DFT results

With r2SCAN+rVV10, we obtain for ZrCp(NMe2)3 adsorbed on bare β-Si3N4(0001) (undissociated, 0.67 molecules/nm²) (remark: partly dissociated, with a bond stretched by over 18%; the surface is metastable, as it has a lower form) a min. d(Zr–N), adsorbate Zr to surface N of 2.31 Å, a min. d(N–Si), adsorbate N to surface Si of 1.78 Å, a largest change in d(Zr–C) from the free to the adsorbed molecule of 1.960 Å, a largest change in d(Zr–N) from the free to the adsorbed molecule of 0.378 Å and a largest change in carbon-carbon bond length on adsorption of 0.058 Å. Calculations on C on O's site next to Ca on Hf's site in monoclinic HfO2 (P21/c) (charge +2, on the O site with 3 Hf at 2.04 to 2.14 Å, atom: O with 1 C at 1.30 Å, 1 Ca at 2.35 Å and 2 Hf at 2.40 to 2.72 Å, 1.3 Å from the defect) with r2SCAN ΔSCF (remark: such values missed their lab check) yield an oxygen 1s core-electron binding energy minus its value at the same site in the defect-free lattice of 2.88 eV, an O 1s core-level shift with respect to the site-averaged pristine bulk value of 2.63 eV, an initial-state component of the oxygen 1s XPS chemical shift, referenced to the same crystallographic site in the defect-free host of 2.58 eV and a final-state relaxation contribution to the O 1s BE shift from the perfect-lattice value at the same site of 0.30 eV. With rev-vdW-DF2, we obtain for a bilayer of α-In2Se3-type In2Te3 (fourfold side up) on α-In2Se3-type In2Te3 (fourfold side down) in AbBcA CaBbC stacking (stacking listed bottom to top, anions in uppercase) (remark: not checked against measurements; a layer's own planes slip at some shifts, so it may keep its form only by symmetry; a layer's own planes begin to slip between the stable stackings; sensitive to the choice of valence shells) a ΔE vs. AbBcA BcAaB stacking of 43.85 meV per unit cell. With RPBE on r2SCAN geometries, we obtain for vacancy-mediated calcium diffusion in NbC (Fm-3m, #225) (occupying the Nb lattice site, associated with a missing Nb atom) (remark: not checked against measurements; the ideal crystal is unstable in this method) an impurity–vacancy binding energy (positive if attractive) of -0.07 eV. Calculations on Hacac adsorbed on Al/Ru-terminated RuAl(110) (Hacac: acetylacetone (enol)) with detailed balance with unit sticking on rev-vdW-DF2 (remark: this method missed its lab check on binding energies) yield a log10 k_des (s⁻¹) at 200 °C of 1.0, a log10 k_des (s⁻¹) at 300 °C of 4.2 and a log10 k_des (s⁻¹) at 400 °C of 6.4. Calculations on SiMe2(NMe2)2 adsorbed on bare wurtzite ZnO(10-10) (coverage 0.75 per nm², intact) with rev-vdW-DF2//r2SCAN+rVV10 (remark: not checked against measurements) yield an adsorption energy E_ads (negative = exothermic) of -1.79 eV. With r2SCAN, we obtain for a freestanding 0.62 nm (110) film of CoSi (P213, #198) (12 atomic layers, Si-terminated on both faces and cut 0.58 Å above the next Co/Si layer, ordered O adlayer of 3.7 atoms/nm² on the top face, 300 K, current along [001], projected onto atomic spheres) (remark: magnetic here, unlike the bulk, perhaps spuriously; functionals differ widely on its moments) a layer-resolved ballistic conductance fraction (layer 6 from the top, Si plane) of 0.9 %, a layer-resolved ballistic conductance fraction (layer 7 from the top, Si plane) of 1.3 %, a fraction of the ballistic conductance carried by layer 8 from the top (Co/Si) of 9.8 %, a layer-resolved ballistic conductance fraction (layer 9 from the top, Co plane) of 10.4 %, a layer-resolved ballistic conductance fraction (layer 10 from the top, Co plane) of 7.0 % and a fraction of the ballistic conductance carried by layer 11 from the top (Co/Si) of 18.7 %. With r2SCAN, we obtain for rutile GeO2 (P42/mnm) with a 6.25% Sb fraction on the Ge sublattice (2.2×10²¹ cm⁻³) (regularly spaced neutral dopants, constrained to the pristine r2SCAN cell) (remark: not checked against measurements) a shift of the Fermi level relative to the conduction band edge due to spin-orbit coupling (rigid-band undoped host, same electron count) of 0.000 eV. With HSE06 + one-dimensional multiphonon theory, we obtain for a magnesium vacancy (V_Mg) in MgO (net spin moment: 1 μB for charge -1, 0 μB for charge -2) (remark: from an extrapolated curve; near or past the s-wave limit, so it only shows fast capture; such values missed their lab check badly, and real capture can be far faster) a hole-capture cross section of the -2 charge state at 300 K, direct multiphonon process of 6.4e-13 cm², a hole-capture cross section of the -2 charge state at 150 K, direct multiphonon process of 1.3e-12 cm², a hole-capture cross section of the -2 charge state at 450 K, direct multiphonon process of 4.2e-13 cm², a nonradiative hole capture coefficient at 300 K, direct multiphonon emission, for a centre initially in charge state -2 of 5e-06 cm³/s and an activation energy of the hole capture cross section near 300 K for charge state -2 of -0.03 eV. With ωB97M-V/C-PCM//B3LYP-D4, we obtain for aqueous HO2⁻ etching of the Ti-N bond in TiF3-NH2, the O-O bond of the etchant unbroken (cluster model of oxidised TiN_x surfaces) (pathway with the entering group first bound to the metal, at 1 M etchant with 3 more explicit waters) (remark: this method missed its lab check; the metal has fewer neighbors than in many solids, so may react far more easily than its film; the metal may hold too few waters; ωB97M-V's barriers on metals are below measured ones) a Δ‡G at 25 °C (greatest increase from the reactants or any preceding local minimum) of 32.0 kJ/mol and a log10 of the pseudo-first-order Eyring rate constant per bond in s⁻¹ at 25 °C and 1 mol/L etchant of 7.2. With r2SCAN ΔSCF, we obtain for an In atom (with a share of the trapped electrons; neighbours O at 2.17, 2.24, 2.25 and 2.26 Å; nearest metal In at 2.86 Å; 1.8 Å from the defect) at an O vacancy with one H 2.1 Å away (charge -1; as H on metal; the missing O was bonded to 3 In; the metals nearest to the vacant site are In at 1.7 Å, In at 1.8 Å, In at 2.2 Å, In at 3.6 Å and In at 3.9 Å) in amorphous InZnO_x (In/Zn = 5/1) (remark: not checked against measurements; a learned potential made the glass; the structure isn't a minimum in HSE06; metals trap two of the electrons, and in HSE06 such forms are almost never as stable as charge +1; without the cell's charged background, about 0.2 eV higher per unit of positive charge) a ΔE_B(In 3d) with respect to the pristine-film In average of 0.04 eV. With r2SCAN, we obtain for Pb solute at the Σ5(210)[001] STGB in bcc Mo (solute on the Mo site 0.3 Å away from the interface plane, boundary area of 0.89 nm² per solute atom) (remark: this method missed its lab check) an E_seg vs. substitutional solute in bulk Mo (E_seg < 0: segregation favored) of -0.68 eV. Calculations on platinum at the zirconium position (Pt_Zr) in monoclinic ZrO2 (P21/c, #14) (net spin moment: 2 μB for charge +2, 1 μB for charge +1) with DD-r2SCAN (remark: the same atoms are lower as another defect) yield a generalised configuration coordinate offset ΔQ between the +2 and +1 charge states of 1.71 amu^½ Å and a maximum atomic displacement between charge states +2 and +1 of 0.13 Å. Calculations on lithium impurity atoms dissolved in Ni2Al3 (P-3m1, #164) (chemical potentials bounded by the elemental phases or spontaneous vacancy formation, competing compounds not considered) with RPBE on r2SCAN geometries (remark: the same calculation in r2SCAN missed its lab check; this route is in doubt) yield an activation energy for Ni-vacancy-mediated diffusion at equilibrium under Ni-rich conditions, referenced to the most stable site of 5.44 eV, an equilibrium activation energy for diffusion by the Al vacancy mechanism, relative to its most stable site (Ni-rich limit) of 2.47 eV, an equilibrium activation energy for diffusion by the Ni vacancy mechanism, relative to its most stable site (Al-rich limit) of 2.68 eV and an activation energy for Al-vacancy-mediated diffusion at equilibrium under Al-rich conditions, referenced to the most stable site of 4.68 eV. Calculations on a shorted capacitor of polar (Pca21) Hf0.5Zr0.5O2 (001) on Ti-ended TiN(111) and under W(110) (8 cation planes thick, ordered alloy, rock-salt TiN and bcc W strained to fit the film, abrupt single-domain model, polarization counted from cubic fluorite, at the top electrode) with LDA on r2SCAN+rVV10 geometries (remark: the same calculation in r2SCAN+rVV10 missed its lab check; includes any change in the interface's bonding) yield an n-type Schottky barrier for P away from the electrode relative to P toward it of -0.56 eV. With ωB97M-V//ωB97X-D3(BJ), we obtain for the gas-phase dissociation Zr(NHMe)(NMe2)3⁻ → Zr(NMe2)3⁻ + NHMe (remark: not checked against measurements; the ion is at best metastable) a reaction energy for dissociation at 0 K of 3.49 eV. With r2SCAN+rVV10, we obtain for Zn-substituted polar orthorhombic Hf0.5Zr0.5O2 with Zn on 3.12% of cation sites and 1.56% of the O sites vacant to compensate it (in-plane lattice fixed to the polar phase's (001) plane at 0% biaxial strain, most stable orientation of this phase, one Zr16Hf15ZnO63 special quasirandom structure) a Q_Bader(Zn), mean of 1.37 e, a Q_Bader(Hf), mean of 2.73 e, a Q_Bader(Zr), mean of 2.69 e and a Q_Bader(O), mean of -1.35 e. With r2SCAN with semicore states, we obtain for a Ga atom (bonded to 4 O at 1.81 to 1.92 Å) in amorphous GaZnO_x (Ga/Zn = 2/1) (melt-quench model no. 7, without defects) (remark: such values missed their lab check; a learned potential made the glass) a NQCC C_Q for Ga-71 of -25.4 MHz. With PW6B95-D3(BJ)//ωB97X-D3(BJ), we obtain for the reactant complex of the gas-phase ligand exchange Ir(CH2CHCHCH2)Cp + AlCl3 → Ir(CH2CHCHCH2)Cl + AlCpCl2 (singlet state) (remark: not checked against measurements) an enthalpy change from the free reactants at 298 K of -137.1 kJ/mol. Calculations on the gas-phase dissociative ionization e⁻ + Zr(tBu)(OMe)3 → Zr(OMe)3⁺ + tBu + 2 e⁻ with B2GP-PLYP-D3(BJ)//ωB97X-D3(BJ) (remark: not checked against measurements) yield an E_th (thermochemical, 0 K) of 8.48 eV. With optB88-vdW on rev-vdW-DF2 geometries, we obtain for an ordered monolayer of the thiol C12H26S (R-SH → RS* + H*, R = dodecyl, H* on a surface anion) on bare tetragonal SrTiO3(001), SrO-ended (remark: this kind of calculation missed its lab check; at one density or more, protons moved, so the layer isn't quite the equation's product) a molecular surface concentration (3.3 or 4.95, whichever has the lower energy per molecule) of 3.30 molecules/nm². With r2SCAN-D4/SMD//B3LYP-D4, we obtain for the aqueous oxidation of the Si-Si bond of Si(OH)3-SiH2CH3 (a cluster model of carbon-doped silicon) by HO2⁻ (3 more waters included explicitly, 1 mol dm⁻³ etchant, oxidation proceeds stepwise) (remark: this method missed its lab check) a Δ‡G at 25 °C (greatest increase from the reactants or any preceding local minimum) of 40.6 kJ/mol and a log10 of the pseudo-first-order Eyring rate constant per bond in s⁻¹ at 25 °C and 1 mol/L etchant of 5.7. With r2SCAN+rVV10, we obtain for one H atom on free-standing graphene with a divacancy rebuilt as three pentagons and three heptagons (at the transition state for permeation) (remark: bonds of the sheet break open) a total spin magnetic moment of 0.00 μ_B. Calculations on the SiH2I2 adsorption complex on Si0.5Ge0.5(100)-(2x1) at an chlorine coverage of one atom per dimer atom (coverage 0.82 per nm², reacted: split into SiH2ClI (with Cl from the surface, unbound) and I (on Ge), 1 I-Si bond opened) with ωB97M-V//r2SCAN+rVV10 (remark: not checked against measurements; one random arrangement of the alloy; other products may be lower) yield an adsorption energy with surface reaction, referenced to the gas-phase molecule (exothermic negative) of -0.79 eV.